langasite-type Pb₃Mn₃P₂TeO₁₄ by DFT (r2SCAN) (remark: not the ground state) → largest spin moment on one atom 4.208 μB